DFT (r2SCAN) gives the point defect K(W) in ditungsten carbide (W2C) [P-31m, trigonal] a q_Bader(K) of 0.52 e, a local magnetic moment on K of 0 μ_B, a trace of the relaxation volume tensor of 9.2 Å³, a minimum K-C distance of 2.29 angstrom and a minimum K-W distance of 2.90 angstrom.